According to MS-B86bl, a Cs2RbGaF6(110) slab (Fm-3m, No. 225) (12.9 Å slab) (remark: doubtful: it includes the strain energy of another functional's geometry) has a surface energy of 0.24 J/m². At the PBEsol+DMFT level, a (010) surface slab of Ti2GaGe3 (≈11-Å-thick layer, indices in the ordered crystal's lattice basis) shows a calculated band gap of 0.00 eV.